Simulation summary

(101) surface of α-cristobalite SiO$_{2}$ with 4.9 Q³ silanols/nm², band of the antisymmetric Si-O stretch of O bonded to two Si (one mode per cell) at the reacting site before the step O-SiMe3* + [AlMe2(OiPr)]2 → O-Al2Me3(OiPr)2* + SiMe4 (earlier: SiMe3(NMe2) binds at O-H and loses NMe2 as HNMe2), simulation cell of 1.6 nm² by r²SCAN+rVV10 (remark: not checked against measurements) -> out-of-plane IR intensity per cell 350 km/mol